Simulation summary

[PBE] Ta2NbN3 [P-62m], Sb substituting for Nb, 1 in 6: mean density of states in a window of roughly ±0.4 eV centred on E_F = 0.141 states/eV per atom
[BLYP] LiSc [P4/nmm], (100) surface, 8.0 Å film: work function φ = 1.96 eV